Calculated properties

According to DFT (PBEsol), a single NbOBr2 sheet adopting the NbOI2 crystal structure (at -2% strain along the metal-oxygen chain axis with the other axis held, relaxed from a polar start) (remark: the same calculation in r2SCAN+rVV10 missed its lab check; it has no polar well) has a polar displacement of the metals along the metal-oxygen chain axis of -0.001 Å. According to r2SCAN+rVV10, 1L-NbOI2 (NbOI2-type) (relaxed from an initially polar configuration at a biaxial strain of -4%) (remark: this method missed its lab check; it has no polar well) has a polar displacement of the metals along the metal-oxygen chain axis of 0.000 Å.